First-principles data

Formula; Symmetry; Case; Functional; Remark; Surface energy per unit area [J m⁻²]
AlInCu₂O₄ (010); #12; 6.1 Å slab; DFT (PBEsol); -; 0.92
Zr₂CaBaO₆ (100); #44; 8.8 Å slab; DFT (PBEsol); -; 1.20
GaIn₄Sb₅ (100); #119; 4.6 Å slab; optB88-vdW; doubtful: it includes the strain energy of another functional's geometry; 0.42
NbTaC₂ (100); #12; 17.8 Å slab; r2SCAN meta-GGA; doubtful: it includes the strain energy of another functional's geometry; 1.51
Ru₂TaSc (110); #225; 8.9 Å slab; PET-MAD-S 1.6 (machine-learned potential); -; 2.51
Al₃InAs₄ (010); #8; 10.2 Å slab; r2SCAN meta-GGA; doubtful: it includes the strain energy of another functional's geometry; 0.68
zircon-type scandium phosphate (110); -; 4.7 Å slab; RPBE; doubtful: it includes the strain energy of another functional's geometry; 0.59
AlBN₂ (010); #26; 5.0 Å slab; DFT (PBEsol); -; 2.80
GaInSb₂ (112̄0); #156; 8.9 Å slab; DFT (PBE); doubtful: it includes the strain energy of another functional's geometry; 0.29
Sc2InN3; C2/m; (100) surface, 9.5 Å film; DFT (PBE); doubtful: it includes the strain energy of another functional's geometry; 2.09
Ir₂SbAsS₂ (001); #4; 11.8 Å slab; DFT (PBEsol); -; 1.40
HfTiO4; P21212; (010) surface, 5.1 Å film; TPSS; doubtful: it includes the strain energy of another functional's geometry; 1.14